DFT results

trigonal Rb3Mg2CdCl9 [P-3m1] was studied in r²SCAN+rVV10 shifted to the HSE06 gap, where its refractive index at long wavelengths equals 1.70, its electronic permittivity equals 2.90, its refractive index at 589 nm equals 1.72, its birefringence at long wavelengths equals 0.000, its birefringence at 589 nm equals 0.000 and its Abbe number equals 46. Within r²SCAN+rVV10 shifted to the HSE06 gap, orthorhombic C6H3ClN2O4 [P212121] is found to have a refractive index at long wavelengths of 1.84, an electronic permittivity of 3.39, a refractive index at 589 nm of 1.92, a birefringence at long wavelengths of 0.108, a birefringence at 589 nm of 0.128 and a Abbe number of 14. monoclinic Na2Li2PbO4 [C2/m] was studied in r²SCAN shifted to the HSE06 gap, where its refractive index at long wavelengths equals 1.84, its electronic permittivity equals 3.37, its refractive index at 589 nm equals 1.90, its birefringence at long wavelengths equals 0.095, its birefringence at 589 nm equals 0.102 and its Abbe number equals 16. Within r²SCAN shifted to the HSE06 gap with spin–orbit coupling, cubic Fr2TlSbI6 [Fm-3m] is found to have a refractive index at long wavelengths of 2.87, an electronic permittivity of 8.24, a refractive index at 589 nm of 3.00, an onset of direct absorption at 1 per μm of 0.55 eV, a calculated onset above band gap of 0.21 eV and an onset of direct absorption at 10 per μm of 1.55 eV. monoclinic C6H10F6N2Si [P2/c] was studied in r²SCAN+rVV10 shifted to the HSE06 gap, where its refractive index at long wavelengths equals 1.58, its electronic permittivity equals 2.51, its refractive index at 589 nm equals 1.61, its birefringence at long wavelengths equals 0.206, its birefringence at 589 nm equals 0.230 and its Abbe number equals 33. Within r²SCAN+rVV10 shifted to the HSE06 gap, C4H10ClN [Pnma] is found to have a refractive index at long wavelengths of 1.59, an electronic permittivity of 2.53, a refractive index at 589 nm of 1.61, a birefringence at long wavelengths of 0.023, a birefringence at 589 nm of 0.024 and a Abbe number of 61. Within r²SCAN shifted to the HSE06 gap, monoclinic Ce3As2N2 [C2/m] is found to have a refractive index at long wavelengths of 4.34, an electronic permittivity of 18.8, a refractive index at 589 nm of 3.62, a birefringence at long wavelengths of 0.624, a birefringence at 589 nm of 0.401 and an onset of direct absorption at 1 per μm of 0.93 eV. Within r²SCAN+U+rVV10 shifted to the HSE06 gap, monoclinic KNaCoCl4 [P21/m] is found to have a refractive index at long wavelengths of 1.64, an electronic permittivity of 2.68, a refractive index at 589 nm of 1.66, a birefringence at long wavelengths of 0.018, a birefringence at 589 nm of 0.019 and a Abbe number of 41. triclinic KCmCl4 [P-1] was studied in r²SCAN+rVV10 shifted to the HSE06 gap, where its refractive index at long wavelengths equals 1.73, its electronic permittivity equals 2.99, its refractive index at 589 nm equals 1.75, its birefringence at long wavelengths equals 0.031, its birefringence at 589 nm equals 0.033 and its Abbe number equals 49. Within r²SCAN shifted to the HSE06 gap, monoclinic RaSrP6 [Cm] is found to have a refractive index at long wavelengths of 3.11, an electronic permittivity of 9.67, a refractive index at 589 nm of 3.53, a birefringence at long wavelengths of 0.512, a birefringence at 589 nm of 0.407 and an onset of direct absorption at 1 per μm of 1.18 eV. monoclinic zinc selenite [C2/m] was studied in r²SCAN+rVV10 shifted to the HSE06 gap, where its refractive index at long wavelengths equals 1.89, its electronic permittivity equals 3.58, its refractive index at 589 nm equals 1.93, its birefringence at long wavelengths equals 0.211, its birefringence at 589 nm equals 0.228 and its Abbe number equals 33. Within r²SCAN shifted to the HSE06 gap, monoclinic YAgGe2S6 [C2/c] is found to have a refractive index at long wavelengths of 2.48, an electronic permittivity of 6.16, a refractive index at 589 nm of 2.67, a birefringence at long wavelengths of 0.072, a birefringence at 589 nm of 0.086 and an onset of direct absorption at 1 per μm of 2.67 eV. orthorhombic Rb4OSe [Fddd] was studied in r²SCAN+rVV10 shifted to the HSE06 gap, where its refractive index at long wavelengths equals 1.81, its electronic permittivity equals 3.26, its refractive index at 589 nm equals 1.89, its birefringence at long wavelengths equals 0.020, its birefringence at 589 nm equals 0.033 and its onset of direct absorption at 1 per μm equals 2.83 eV. Within r²SCAN shifted to the HSE06 gap, NaLi4ReO6 [C2/m] is found to have a refractive index at long wavelengths of 2.13, an electronic permittivity of 4.53, a refractive index at 589 nm of 2.23, a birefringence at long wavelengths of 0.042, a birefringence at 589 nm of 0.053 and a Abbe number of 14. AuIn5Te8 [P-42m] was studied in r²SCAN+rVV10 shifted to the HSE06 gap, where its refractive index at long wavelengths equals 3.16, its electronic permittivity equals 10.0, its refractive index at 589 nm equals 3.61, its birefringence at long wavelengths equals 0.066, its birefringence at 589 nm equals 0.564 and its onset of direct absorption at 1 per μm equals 1.02 eV. orthorhombic Rb2NaGaSb2 [Ibam] was studied in r²SCAN+rVV10 shifted to the HSE06 gap, where its refractive index at long wavelengths equals 2.81, its electronic permittivity equals 7.91, its refractive index at 589 nm equals 3.39, its birefringence at long wavelengths equals 0.245, its birefringence at 589 nm equals 0.398 and its onset of direct absorption at 1 per μm equals 1.59 eV.